compound	system	theory	remark	result
CH3CH(CH3)OH(ads) → CH3CH(CH3)O(ads) + H(ads) on Rh(111) at a PF3 precoverage of 3.0 nm⁻²	surface cell area 1.01 nm²	harmonic transition-state theory on r²SCAN+rVV10//rev-vdW-DF2	the same calculation in rev-vdW-DF2 missed its lab check on clean surfaces' barriers; any barrier to entering the layer is left out; the slab's lower magnetic state isn't used; may be too fast, as any rise to the separated fragments isn't counted	log10 of the reactive sticking probability at 300 °C, assuming no blocking by the layer -0.4
the reaction H2O* → OH* + H* on Ir(111) precovered with 2.9 CH2CHCH2 per nm²	1.03 nm² cell	harmonic transition-state theory on optB88-vdW//rev-vdW-DF2	the same calculation in rev-vdW-DF2 missed its lab check on clean surfaces' barriers; any barrier to entering the layer is left out	log10 of the reactive sticking probability at 300 °C, assuming no blocking by the layer -4.8
reaction MoCp(CO)2(NO)* → Mo(CO)2(NO)* + (Cp)* on Mo(321) precovered with 10.8 NH per nm²	surface cell area 1.67 nm²	harmonic transition-state theory on RPBE//rev-vdW-DF2	the barrier may be far too high, as the path may not begin at the reactant's lowest pose; only an estimate, as no saddle converged; may be too fast, as any rise to the separated fragments isn't counted	log10 of the reactive sticking probability at 300 °C, assuming no blocking by the layer -32.7
the reaction SiH(CH3)3* → Si(CH3)3* + H* on Ru(0001) precovered with 9.8 O per nm²	1.02 nm² cell	harmonic transition-state theory on r²SCAN+rVV10//rev-vdW-DF2	the same calculation in rev-vdW-DF2 missed its lab check on clean surfaces' barriers; any barrier to entering the layer is left out; may be too fast, as any rise to the separated fragments isn't counted	log10 of the reactive sticking probability at 300 °C, assuming no blocking by the layer 0.0
SiH2Cl–H bond-breaking step SiH3Cl* → SiH2Cl* + H* on Si-terminated CoSi2(111) with 1.3 iPr-amd nm⁻² preadsorbed	1.49 nm² cell, iPr-amd: N,N'-diisopropylacetamidinate	harmonic transition-state theory on r²SCAN+rVV10//rev-vdW-DF2	the same calculation in rev-vdW-DF2 missed its lab check on clean surfaces' barriers; any barrier to entering the layer is left out; DFT didn't follow the whole path	log10 of the reactive sticking probability at 300 °C, assuming no blocking by the layer -3.2
reaction MoH2Cp2* → MoHCp2* + H* on Si-terminated tetragonal MoSi2(112) precovered with 6.1 Cl per nm²	surface cell area 1.65 nm²	harmonic transition-state theory on RPBE//rev-vdW-DF2	the surface itself rearranges; the layer rearranges into a higher form than its reference, and a lower one may exist; the search may have missed a lower arrangement of the layer; may include a further rebuilding of the surface; getting through the layer probably has a higher barrier; may be too fast, as any rise to the separated fragments isn't counted	log10 of the reactive sticking probability at 300 °C, assuming no blocking by the layer -24.1
the reaction Si3H8* → SiH3SiH2* + SiH3* on Si-terminated NbSi2(10-12) precovered with 6.5 Br per nm²	1.53 nm² cell	harmonic transition-state theory on optB88-vdW//rev-vdW-DF2	the same calculation in rev-vdW-DF2 missed its lab check on clean surfaces' barriers; the surface itself rearranges; the layer rearranges into a higher form than its reference, and a lower one may exist; only an estimate, as no saddle converged	log10 of the reactive sticking probability at 300 °C, assuming no blocking by the layer -24.3
bromine transfer to the surface (TiBr4* → TiBr3* + Br*) on Si-terminated C54-TiSi2(111) with an initial I adatom density of 5.9 nm⁻²	surface cell area 1.36 nm²	harmonic transition-state theory on rev-vdW-DF2	this method missed its lab check on clean surfaces' barriers; the layer has a lower arrangement that the search missed; the layer rearranges into a higher form than its reference, and a lower one may exist; any barrier to entering the layer is left out; only an estimate, as no saddle converged; may be too fast, as any rise to the separated fragments isn't counted	log10 of the reactive sticking probability at 300 °C, assuming no blocking by the layer -3.2
reaction HCl* → Cl* + H* on Ru/Si-terminated CsCl-type RuSi(110) precovered with 3.1 Cl per nm²	surface cell area 0.97 nm²	harmonic transition-state theory on optB88-vdW//rev-vdW-DF2	the same calculation in rev-vdW-DF2 missed its lab check on clean surfaces' barriers; any barrier to entering the layer is left out	log10 of the reactive sticking probability at 300 °C, assuming no blocking by the layer -0.5
Si2H6* → SiH3SiH2* + H* on Co/Si-terminated CoSi(100) with 3.2 Me-amd per nm²	1.56 nm² cell, Me-amd: N,N'-dimethylacetamidinate	harmonic transition-state theory on rev-vdW-DF2	this method missed its lab check on clean surfaces' barriers; the layer has a lower arrangement that the search missed	log10 of the reactive sticking probability at 300 °C, assuming no blocking by the layer 0.0
reaction Pt(CH3)2(CO)2* → Pt(CH2)(CH3)(CO)2* + H* on Si-terminated PtSi(011) (axes b < a < c) precovered with 5.7 Cl per nm²	surface cell area 1.58 nm²	harmonic transition-state theory on RPBE//rev-vdW-DF2	the surface itself rearranges; may be too fast, as any rise to the separated fragments isn't counted	log10 of the reactive sticking probability at 300 °C, assuming no blocking by the layer -29.2
the reaction Al(CH3)2Cl* → Al(CH3)Cl* + CH3* on Al/Ir-terminated IrAl(110) precovered with 2.9 PF3 per nm²	1.02 nm² cell	harmonic transition-state theory on optB88-vdW//rev-vdW-DF2	the same calculation in rev-vdW-DF2 missed its lab check on clean surfaces' barriers; the saddle has no imaginary mode on a rigid slab; may be too fast, as any rise to the separated fragments isn't counted	log10 of the reactive sticking probability at 300 °C, assuming no blocking by the layer 0.0
Si2Cl6* scission to SiCl2SiCl3* + Cl* over Ni-terminated δ-phase Ni2Si (100) (lattice axes b < a < c) carrying 3.8 preadsorbed CO per nm²	surface cell area 1.05 nm²	harmonic transition-state theory on rev-vdW-DF2	this method missed its lab check on clean surfaces' barriers; the layer rearranges into a higher form than its reference, and a lower one may exist; any barrier to entering the layer is left out; DFT didn't follow the whole path; may be too fast, as any rise to the separated fragments isn't counted	log10 of the reactive sticking probability at 300 °C, assuming no blocking by the layer -3.9
reaction AlH3(N(CH3)3)* → AlH3* + N(CH3)3* on Al-terminated γ-TiAl(110) precovered with 7.3 Br per nm²	surface cell area 1.37 nm²	harmonic transition-state theory on rev-vdW-DF2	this method missed its lab check on clean surfaces' barriers; the layer has a lower arrangement that the search missed; the barrier may be too high, as the path starts above the reactants' lowest state; the saddle has no imaginary mode on a rigid slab; the surface itself rearranges; counts from the reactant's rearranged layer; the top may be too high, as its layer is in a higher form than the reactant's; may include a further rebuilding of the surface; any barrier to entering the layer is left out; may be too fast, as any rise to the separated fragments isn't counted	log10 of the reactive sticking probability at 300 °C, assuming no blocking by the layer 0.0
RuF5* ⟶ RuF4* + F* on a 11.2 nm⁻² F-precovered, Al-terminated RuAl(100) surface	surface cell area 1.07 nm²	harmonic transition-state theory on r²SCAN+rVV10//rev-vdW-DF2	the same calculation in rev-vdW-DF2 missed its lab check on clean surfaces' barriers; the surface itself rearranges; the layer rearranges into a higher form than its reference, and a lower one may exist; any barrier to entering the layer is left out	log10 of the reactive sticking probability at 300 °C, assuming no blocking by the layer 0.0
the reaction Al(CH3)3* → Al(CH3)2* + CH3* on Al-terminated Al3Ta(110) precovered with 15.1 F per nm²	1.4 nm² cell	harmonic transition-state theory on rev-vdW-DF2	this method missed its lab check on clean surfaces' barriers; the layer has a lower arrangement that the search missed; the surface itself rearranges; counts from the reactant's rearranged layer; the top may be too high, as its layer is in a higher form than the reactant's; the search may have missed a lower arrangement of the layer; may include a further rebuilding of the surface; the path may rise further; any barrier to entering the layer is left out; only an estimate, as no saddle converged; may be too fast, as any rise to the separated fragments isn't counted	log10 of the reactive sticking probability at 300 °C, assuming no blocking by the layer -1.2
ScCl3* → ScCl2* + Cl* on Al/Sc-terminated Al3Sc(111) with 3.4 preadsorbed CH3CH(CH2)CH3 per nm²	surface cell area 1.16 nm²	harmonic transition-state theory on r²SCAN+rVV10//rev-vdW-DF2	the same calculation in rev-vdW-DF2 missed its lab check on clean surfaces' barriers; the saddle has no imaginary mode on a rigid slab; the layer rearranges into a higher form than its reference, and a lower one may exist; may be too fast, as any rise to the separated fragments isn't counted	log10 of the reactive sticking probability at 300 °C, assuming no blocking by the layer 0.0
elementary step SiH3CH3* → SiH2CH3* + H* on Mo3Si(110) (Si termination) with CH3 pre-adsorbed at 7.4 per nm²	surface cell area 1.35 nm²	harmonic transition-state theory on optB88-vdW//rev-vdW-DF2	the same calculation in rev-vdW-DF2 missed its lab check on clean surfaces' barriers; the layer has a lower arrangement that the search missed; the layer rearranges into a higher form than its reference, and a lower one may exist; any barrier to entering the layer is left out	log10 of the reactive sticking probability at 300 °C, assuming no blocking by the layer -5.3
reaction SiH4* → SiH3* + H* on Si-terminated IrSi(011) (axes b < a < c) precovered with 2.5 CH2CHCH2 per nm²	surface cell area 1.57 nm²	harmonic transition-state theory on rev-vdW-DF2	this method missed its lab check on clean surfaces' barriers; any barrier to entering the layer is left out	log10 of the reactive sticking probability at 300 °C, assuming no blocking by the layer -1.6
dissociation of SiFI3* into SiI3* and F* on the Si-terminated HfSi(210) surface (lattice parameters b < c < a)	-	harmonic transition-state theory on r²SCAN+rVV10//rev-vdW-DF2	the same calculation in rev-vdW-DF2 missed its lab check on barriers; it probably has a faster way to split	log10 of the reaction probability per gas-surface collision at 300 °C 0.0
reaction AlH3(N(CH3)3)* → AlH2(N(CH3)3)* + H* on Al/Rh-terminated RhAl(110) precovered with 15.8 Al per nm²	surface cell area 1.01 nm²	harmonic transition-state theory on optB88-vdW//rev-vdW-DF2	the same calculation in rev-vdW-DF2 missed its lab check on clean surfaces' barriers; the barrier may be too high, as the path starts above the reactants' lowest state; the surface itself rearranges; may be too fast, as any rise to the separated fragments isn't counted	log10 of the reaction probability per gas-surface collision at 300 °C 0.0
the reaction SiH3Cl* → SiH3* + Cl* on Si-terminated tetragonal WSi2(112) precovered with 8.0 Cl per nm²	1.24 nm² cell	harmonic transition-state theory on rev-vdW-DF2	this method missed its lab check on clean surfaces' barriers; the layer has a lower arrangement that the search missed; the surface itself rearranges; may include a further rebuilding of the surface	log10 of the reactive sticking probability at 300 °C, assuming no blocking by the layer -20.2
reaction Si2H6* → 2 SiH3* on Ni/Si-terminated NiSi(111) precovered with 1.9 (EtCp) per nm²	surface cell area 1.54 nm²	harmonic transition-state theory on r²SCAN+rVV10//rev-vdW-DF2	the same calculation in rev-vdW-DF2 missed its lab check on clean surfaces' barriers; the barrier may be far too high, as the top wasn't joined to the reactant; any barrier to entering the layer is left out; no saddle, as the path falls straight to the products	log10 of the reactive sticking probability at 300 °C, assuming no blocking by the layer -2.5